Computed values

single H₂O (molecular or dissociated into 2 OH) in a-InZnO (In:Zn = 2:1), averaged over void-adjacent sites / DD-PBE0 (remark: a learned potential made the glass; not checked against measurements, and a related check on crystals missed) / energy of two hydroxyls relative to the intact molecule: -0.64 eV
single H₂O (molecular or dissociated into 2 OH) in a-InGaO (In:Ga = 1:5), averaged over void-adjacent sites / DD-PBE0 (remark: a learned potential made the glass; not checked against measurements, and a related check on crystals missed) / energy of two hydroxyls relative to the intact molecule: -0.38 eV
single H₂O (molecular or dissociated into 2 OH) in a-InZnO (In:Zn = 5:1), at a site beside a void where it rests at charge 0 as two hydroxyls, with O bonded to Zn at 2.00 Å, In at 2.27 Å, In at 2.28 Å, and O bonded to Zn at 2.10 Å, In at 2.20 Å, In at 2.22 Å / r²SCAN (remark: a learned potential made the glass; not checked against measurements, and a related check on crystals missed; one site in one model; includes a lasting rearrangement of the glass) / energy of two hydroxyls relative to the intact molecule: -0.68 eV